First-principles data

| crystal | case | theory | remark | quadrupole coupling C_Q of ⁷¹Ga [MHz] | field-gradient asymmetry η |
|---|---|---|---|---|---|
| amorphous form of InGaZnO₄ | Ga atom (bonded to 4 O; 2.38 Å from the defect) at interstitial H (charge +1; as a hydroxyl; nearest metals Ga at 2.4 Å, Ga at 2.5 Å, In at 2.5 Å, In at 2.6 Å and Zn at 3.3 Å) | r2SCAN meta-GGA | such values missed their lab check; a learned potential made the glass | -11.2 | 0.81 |